Simulation summary

[HSE06] EuLaPo2 (space group P4/mmm, no. 123) (remark: doubtful): E_mix (ref. EuPo and LaPo, both Fm-3m) = 8.079 meV atom⁻¹